Simulation summary

the gas-phase silylation Mo(CH2CHCH2)Cp(CO)2 + SiH4 → Mo(SiH3)Cp(CO)2 + CH3CHCH2 by transition-state theory with Eckart tunneling on PBE0-D3(BJ)//ωB97X-D3(BJ) (remark: not checked against measurements; part of the path wasn't followed, so the barrier may be higher) => log10 of the high-pressure-limit rate constant (cm³ molecule⁻¹ s⁻¹) at 100 °C -27.6, log10 of the high-pressure-limit rate constant (cm³ molecule⁻¹ s⁻¹) at 200 °C -24.4, log10 of the high-pressure-limit rate constant (cm³ molecule⁻¹ s⁻¹) at 300 °C -22.4, log10 of the high-pressure-limit rate constant (cm³ molecule⁻¹ s⁻¹) at 400 °C -20.9
the gas-phase oxidative addition Rh(CH2CHCH2)(CO)2 + H2O → RhH(CH2CHCH2)(OH)(CO)2 by transition-state theory with Eckart tunneling on r2SCAN-D4//ωB97X-D3(BJ) (remark: the same calculation in ωB97M-V missed its lab check on rates; may be far slower at low pressure) => log10 of the high-pressure-limit rate constant (cm³ molecule⁻¹ s⁻¹) at 100 °C -33.8, log10 of the high-pressure-limit rate constant (cm³ molecule⁻¹ s⁻¹) at 200 °C -29.5, log10 of the high-pressure-limit rate constant (cm³ molecule⁻¹ s⁻¹) at 300 °C -26.7, log10 of the high-pressure-limit rate constant (cm³ molecule⁻¹ s⁻¹) at 400 °C -24.6